1. RbCaBrI$_{2}$ [P2$_{1}$/m], (010)-oriented surface, film 6.9 angstroms in thickness: GAM conduction band minimum below the vacuum level 2.69 eV
2. UAu$_{2}$ [P6/mmm], (10$\bar{1}$0)-oriented surface, film 8.3 angstroms in thickness: PBEsol (remark: not the ground state) surface energy per unit area 1.72 J m⁻²
3. ordered K$_{0.2}$Na$_{0.8}$I [Immm], neutral K antisite on the Na site (site 1 of 2), cell size N$_{atoms}$ = 30: HSE06 mean outward displacement of first-shell atoms from the defect site 0.151 Å, maximum atomic displacement in the host lattice 0.167 Å
4. TaMoN$_{2}$ [P$\bar{3}$m1], (11$\bar{2}$0)-oriented surface, film 5.7 angstroms in thickness: MACE-MPA-0 (machine-learned potential) surface energy per unit area 1.87 J m⁻²